Simulation summary

r2SCAN run on ordered Hf₀.₅Zr₀.₅O₂ in Pc, monoclinic, S on the O site, polar orthorhombic phase, Hf and Zr in alternate (001) planes, charge 0, at a 3-fold site of O, C1 symmetry, atom: the defect's S, with 2 Hf, 2 Zr and 5 O as neighbours finished: ωE (stiffest axis, all other atoms clamped) = 510 cm-1, ν̃_E (intermediate-stiffness axis, all other atoms fixed) = 372 cm-1, single-atom vibrational frequency in the softest direction with all other atoms frozen = 227 cm-1
r2SCAN run on α-quartz GeO₂, N on the O site next to N on the O site, charge +1, C1 symmetry, atom: the other of the defect's two N, with 1 N and 2 Ge as neighbours finished: ωE (stiffest axis, all other atoms clamped) = 856 cm-1, ν̃_E (intermediate-stiffness axis, all other atoms fixed) = 693 cm-1, single-atom vibrational frequency in the softest direction with all other atoms frozen = 328 cm-1